Simulation summary

| Crystal | Space group | Case | Theory | Remark | Result |
|---|---|---|---|---|---|
| amorphous mixed oxide of indium, gallium and zinc in the atomic proportions 2:1:2 | - | O atom (bonded to 3 In; 2.81 Å from the defect) at an O vacancy holding one H (charge +1; as H on metal; the missing O was bonded to 3 In and 1 Ga; nearest metals Ga at 1.9 Å, In at 2.2 Å, In at 2.4 Å, In at 2.5 Å and Ga at 3.4 Å) | r²SCAN | not checked against measurements; a learned potential made the glass; without the cell's charged background, about 0.2 eV higher per unit of positive charge; with the core hole its sign may differ | initial-state ΔBE(O 1s) vs. the O mean in the defect-free film -0.53 eV; initial-state O 1s core-level binding energy shift relative to the same atom in the defect-free structure 0.23 eV |
| amorphous InGaZnO4 | - | Zn atom (with a share of the trapped electrons; neighbours O at 2.02, 2.05 and 2.09 Å; nearest metal Ga at 2.38 Å; 1.51 Å from the defect) at an O vacancy (charge 0; the missing O was bonded to 1 In, 1 Ga and 2 Zn; nearest metals Zn at 1.5 Å, Ga at 2.0 Å, Zn at 2.3 Å, In at 2.9 Å and Ga at 3.3 Å) | HSE06 on r²SCAN geometries | such values missed their lab check; a learned potential made the glass; the sign means little, as η is near 1 | ⁶⁷Zn NQCC (C_Q) 20.8 MHz; asymmetry parameter η of the electric field gradient tensor 0.91 |
| single W atom on free-standing monolayer 1H-MoSe2 with one Se of the top layer substituted by O | - | - | HSE06+rVV10 on r²SCAN+rVV10 geometries | not checked against measurements; the top is a crossing of two electronic states; a lower state that displaces an atom of the sheet isn't counted | penetration barrier through the sheet from the most stable site 2.92 eV |
| gas-phase ligand-exchange reaction NbI5 + Si2H6 → NbHI4 + SiH3SiH2I | - | - | ωB97X-D3(BJ) | - | length of the reacting Nb–I bond in the first reactant 2.60 Å; MBO(Nb–I) for the reacting bond in the first reactant 1.27; q_Hirshfeld(Nb) in the first reactant 0.46 e; length of the reacting Si–H bond in the second reactant 1.49 Å; Si-H Mayer BO (reacting bond, reactant 2) 0.95; Si Hirshfeld charge (reaction site, second reactant) 0.2 e |
| intermediate in the aqueous cleavage of the Si-O bond of Si(OH)3-OSiH3 (a cluster model of SiO2) by acid hydrolysis with H3O⁺ | - | 1 further explicit water, etchant at 1 mol/L, associative path; at this point: adduct | ωB97M-V/SMD//B3LYP-D4 | - | WBI of the Si–O bond to the leaving group 0.46; IAO charge on the central Si atom 1.91 e; IAO atomic charge on the departing O atom -0.85 e |
| gaseous TiCl(NMe2) | - | name: chloro(dimethylamido)titanium | ωB97M-V//ωB97X-D3(BJ) | not checked against measurements | vertical ionization potential 6.86 eV; ionization energy (adiabatic) 6.69 eV; vertical electron affinity 0.62 eV |
| the C40 TaSi2(0001) / 6.7 F atoms per nm² / C40 TaSi2(0001) junction | - | listed from the bottom up, close-packed rows parallel | r²SCAN | an idealized interface | Bader charge transfer per unit area, F (positive when the F donates electrons) -6.0 e/nm² |
| (101) surface of α-cristobalite SiO2 with a single-silanol density of 4.9 nm⁻² | - | etch step (*O)3SiF + MeOH(g) → (*O)2SiF(OCH3) + *OH (MeOH breaking the Si-O back bond), simulation cell of 1.63 nm² | r²SCAN+rVV10 | - | dipole change Δμ per cell along the outward surface normal (adsorbed-product state minus starting surface) 0.31 e Å |
| amorphous In-Zn oxide (In:Zn = 1:2) | - | O atom (neighbours In at 2.11 Å (which has 5 O), In at 2.14 Å (6 O), In at 2.14 Å (6 O), In at 2.27 Å (5 O)), defect-free, quenched sample 2 | HSE06 ΔSCF on r²SCAN geometries | not checked against measurements; a learned potential made the glass | O 1s core-level binding energy shift relative to the O average in the defect-free film 0.18 eV |
| zinc blende Ge0.5Si0.5 | - | In_Ge, ordered structure, -1 charge state | r²SCAN + T-matrix | not checked against measurements; the real, disordered material conducts heat much less well | resonance frequency for phonon scattering 2.3 THz |
| Si | Fd-3m | recoil event initiated on the silicon sublattice, T = 0 K, 144 atoms, CN = 4 (Si), initial velocity along [-1 0.03 0.54], 40° off the PKA→bonded neighbor vector, impact parameter b = 1.1 Å to Si 3.7 Å ahead | r²SCAN molecular dynamics | - | peak displacement of the struck atom (20.6 eV recoil) 3.04 Å; peak displacement of the struck atom (22.6 eV recoil) 3.09 Å; peak displacement of the struck atom (24.8 eV recoil) 3.13 Å; peak displacement of the struck atom (29.7 eV recoil) 3.77 Å; peak displacement of the struck atom (32.6 eV recoil) 3.81 Å; peak displacement of the struck atom (35.7 eV recoil) 4.90 Å |
| CH2CCHCCH adsorbed on Ni/Si-terminated NiSi(010) (axes b < a < c) | - | - | r²SCAN+rVV10//rev-vdW-DF2 | the same calculation in rev-vdW-DF2 missed its lab check | adsorption energy (negative values indicate binding) -5.05 eV; E_f (vs. CH4(g), H2(g)) 5.29 eV |
| gas-phase reaction As(OEt)3 → AsH(OEt)2 + MeCHO | - | - | r²SCAN-D4//PBE0-D3(BJ) | not checked against measurements | one-step activation enthalpy at 298 K 183.9 kJ mol⁻¹ |
| 3C-SiC | F-43m | Ru_Si | DD-RSH-CAM | less sure for a partly filled d or f shell | (+/0) charge transition level above the VBM 0.92 eV; (+/0) charge transition level below the CBM 1.53 eV |
| beta-Si3N4 | P63/m | O on N's site next to P on Si's site, charge -1, spin 1/2, on the N site with 3 Si at a mean 1.73 Å, about C1 symmetry, nucleus: Si with 4 N at 1.72 to 1.74 Å, 2.58 Å from the atom with the most spin | r²SCAN on HSE06 geometries | this charge is never the stable one | spin density integrated over the atom's Voronoi cell 0.043 electrons |
| the reaction CCHCHCC* → CHCHCC* + C* on Mo(111) | - | - | harmonic transition-state theory on r²SCAN+rVV10//rev-vdW-DF2 | the same calculation in rev-vdW-DF2 missed its lab check on barriers; a much lower path may exist | base-10 logarithm of the forward reaction rate constant in s⁻¹ at 200 °C 0.7; base-10 logarithm of the forward reaction rate constant in s⁻¹ at 300 °C 2.9; base-10 logarithm of the forward reaction rate constant in s⁻¹ at 400 °C 4.4; log10 of the reverse reaction rate per site in s⁻¹ at unit coverages and 300 °C 2.2 |